- Cd2Ti in No. 12: r2SCAN+rVV10 formation energy 0.06 eV/atom
- NiPReSi in No. 31: r2SCAN calculated least direct gap 0.63 eV
- B8Hf3O24SiSr4 in No. 148: r2SCAN+rVV10 density 5.00 g/cm³, energy above competing phases 40 meV/atom, cohesive energy 6.94 eV/atom
- N3O2P2Sc(100) surface in No. 14: r2SCAN surface energy 1.20 J/m2
- Au2LaPd3 in No. 191: r2SCAN formation energy -0.65 eV/atom
- TiSnO4 in P2/c, (11-1) surface: r2SCAN adsorption energy of whole H2 in r2SCAN -0.17 eV
- O47Pb16PtZr16 in No. 1: HSE06 calculated band gap 2.84 eV
- rocksalt AsZr(100) surface, slab: large: r2SCAN adsorption energy of H by r2SCAN 0.18 eV
- As45La4Ru15SbTe3 in No. 146: r2SCAN volume 19.1 Å³/atom
- AuO4V in No. 74: r2SCAN formation energy -1.16 eV/atom
- Nd4Si2O7Se3 in I41/amd: r2SCAN (remark: 4f moments left out) net magnetic moment 0.00 μB/atom
- Mg4Hf12N16H in Cm, no spin: r2SCAN volume 11.1 Å³/atom
- CdGaNO in No. 29: HSE06 volume 13.4 Å³/atom
- Hf2TiW3 in P63/mmc, (11-20) surface: r2SCAN work function 3.75 eV
- Ag15Co15In2Sb2O38 in P3: r2SCAN+U+rVV10 volume 11.4 Å³/atom
- MgMo2O6(110) surface in No. 136: r2SCAN+rVV10 work function 5.13 eV